Simulation summary

According to HSE06 at r²SCAN's lattice, B on Si's site next to a vacancy of C in 4H-SiC (space group P63mc) (4H polytype, charge -1, C1 symmetry, local vibrational mode: the 2nd highest of 2, mostly of atoms other than the defect's B, in a phonon gap) (remark: its lab check passed, but had no case like this) has a mode frequency (harmonic) of 705 cm-1.

At the DFT-r2SCAN level, an ordered substitutional alloy with Zn occupying 1/16 of the Si sites in Si (silicon) (space group Fd-3m, cubic) (cell formula Si15Zn, SG F-43m, charge 0, shear plane (111), shear direction [11-2], other σij = 0) shows a separation of the silicon–zinc neighbours most extended by the load when sheared to 0% strain of 2.381 Å, a separation of the silicon–zinc neighbours most extended by the load when sheared to 1.4% strain of 2.378 Å, a separation of the silicon–zinc neighbours most extended by the load when sheared to 3.5% strain of 2.371 Å, a separation of the silicon–zinc neighbours most extended by the load when sheared to 7% strain of 2.364 Å, a separation of the silicon–zinc neighbours most extended by the load when sheared to 10.5% strain of 2.366 Å and a separation of the silicon–zinc neighbours most extended by the load when sheared to 14% strain of 2.375 Å.

At the DFT-r2SCAN level, Bi-substituted polar orthorhombic HfO2 with Bi on 6.25% of cation sites and 1.56% of the O sites vacant to compensate it (fully relaxed (zero stress), one Hf30Bi2O63 SQS realization, single ferroelectric domain, Voigt axes 1 ∥ long lattice vector and 3 ∥ P counted from fluorite) (remark: not checked against measurements) shows a piezoelectric strain constant d33 of -1.3 pm/V, a piezoelectric strain constant d31 of -4.8 pm/V, a piezoelectric strain constant d32 of -2.0 pm/V, a piezoelectric strain constant d15 of -4.7 pm/V, a piezoelectric strain constant d24 of 6.2 pm/V and a d33,f (clamped film, along c) of -3.27 pm/V.

At the a collision-limit estimate on r²SCAN-D4//PBE0-D3(BJ) level, the gas-phase reaction W(vtms)(CO)5 → W(CO)5 + SiMe3(vinyl) (vtms: vinyltrimethylsilane) (remark: not checked against measurements) shows an upper limit of log10 k∞ (k∞ in s⁻¹) at 200 °C of 4.1, an upper limit of log10 k∞ (k∞ in s⁻¹) at 300 °C of 6.8 and an upper limit of log10 k∞ (k∞ in s⁻¹) at 400 °C of 8.8.

According to r²SCAN+rVV10, one Kr atom in densified vitreous SiO2 (transition state at a single cell's bottleneck: centre to nearest atom of the empty glass 2.16 Å, ring composition 9 Si and 9 O, shortest guest–glass separation Kr···O 2.62 Å) (remark: the glass is a bond-switching model) has a largest harmonic wavenumber of the guest species with the host immobilized of 230 cm-1 and a 2nd highest guest harmonic frequency in the frozen-host approximation of 150 cm-1.

According to DFT-PBEsol, S substituting for Ti at the (131) twin boundary in C54 TiSi2 (one solute atom per 0.73 nm², with a the shortest axis and c the longest) (remark: not checked against measurements; the solute relaxes over 1 Å off that site) has a minimum segregation energy over all sites, relative to a substitutional site in bulk TiSi2 (negative if bound) of -0.99 eV.

According to r²SCAN molecular dynamics, one impact of a neutral 50 eV Ar atom on Cl-terminated Si0.5Ge0.5(100)-(2×1) (one Cl per dimer atom) (incident along the normal, aimed at a point 0.1 Å from the middle of the widest gap between the top atoms, on a line that passes 1.85 Å from Ge 1.2 Å below the top and 0.23 Å from Ge 2.5 Å below the top, slab at 0 K, depths below the host's highest atom, negative above it) (remark: one trajectory, not a mean) has a nearest-neighbor distance dNN of the projectile at 0.8 fs of 3.72 Å, a nearest-neighbor distance dNN of the projectile at 5 fs of 3.29 Å, a nearest-neighbor distance dNN of the projectile at 9.2 fs of 2.94 Å, a nearest-neighbor distance dNN of the projectile at 13.4 fs of 2.71 Å, a nearest-neighbor distance dNN of the projectile at 17.6 fs of 2.63 Å and a nearest-neighbor distance dNN of the projectile at 21.9 fs of 2.72 Å.

According to PBEsol at r²SCAN's lattice, the Y_Hf-Si_Hf complex in baddeleyite-type hafnium oxide (charge -1, C1 symmetry, local vibrational mode: the highest of 3, mainly a stretch of O-Si) (remark: its lab check passed, but had no case like this; the structure may be metastable in r2SCAN) has a mode frequency (harmonic) of 895 cm-1.